DFT results

Crystal  System  Method  Remark  Enthalpy change from the free reactants at 298 K [kJ/mol]
reactant complex of the gas-phase insertion MoHCp(CO)3 + SiCl2 → Mo(SiHCl2)Cp(CO)3  spin multiplicity 1  PBE0-D3(BJ)//ωB97X-D3(BJ)  not checked against measurements  -49.6
the reactant complex of the gas-phase oxidative addition WCp2 + Cl2 → WCp2Cl2  triplet  r2SCAN-D4//ωB97X-D3(BJ)  not checked against measurements; strong spin-orbit coupling is left out  -11.5
prereaction complex for gas-phase formation of Ti(NH₂NH)(CH₃)Cl₂ and HCl from Ti(CH₃)Cl₃ and N₂H₄ by protonolysis  spin multiplicity 1  ωB97M-V//ωB97X-D3(BJ)  not checked against measurements  -72.7
product complex of the gas-phase ligand exchange Ni(acac)2 + Al(CH3)2Cl → Ni(acac)Cl + Al(acac)(CH3)2  triplet; acac: acetylacetonate  PW6B95-D3(BJ)//ωB97X-D3(BJ)  not checked against measurements; a ground state's spin is unsure  -143.6
reactant complex of the gas-phase ligand exchange MoO2(acac)2 + Al(CH3)2Cl → MoO2(acac)Cl + Al(acac)(CH3)2  singlet; acac: acetylacetonate  PBE0-D3(BJ)//ωB97X-D3(BJ) (ωB97X-V for some structures)  not checked against measurements  -131.6
precursor complex in the gas-phase ligand metathesis of Ta(CH₃)₃Cl₂ with Zn(C₂H₅)₂ giving Ta(C₂H₅)(CH₃)₂Cl₂ and Zn(C₂H₅)(CH₃)  spin multiplicity 1  PBE0-D3(BJ)//ωB97X-D3(BJ)  not checked against measurements  -13.3
the reactant complex of the gas-phase protolysis In(CH3O)2F + CH3OH → In(CH3O)3 + HF  singlet  PBE0-D3(BJ)//ωB97X-D3(BJ)  not checked against measurements  -78.4
pre-reactive complex for the oxidative addition reaction Mo(C₆H₆)(CO)₂ + HI → MoH(C₆H₆)I(CO)₂ in the gas phase  spin multiplicity 1  r2SCAN-D4//ωB97X-D3(BJ)  not checked against measurements  -83.8